{"formula": "hydroxylated α-cristobalite SiO2(101) (4.9 OH/nm², single silanols)", "case": "etch step (*O)3SiF + HF(g) + H2O(g) → (*O)2SiF2 + *OH + H2O(g) (HF breaking the Si-O back bond, with H2O as the proton's relay; biaxially strained by +2%), lateral cell size: 1.70 nm²", "xc": "r²SCAN+rVV10", "lower bound for the imaginary wavenumber at the transition state [cm⁻¹]": 200}